Computed values

- orthorhombic V$_{4}$NiGa in Cmmm, (1 0 0) slab, film 9.8 angstroms in thickness: HSE06 (remark: doubtful: it includes the strain energy of another functional's geometry) surface energy 2.56 J/m²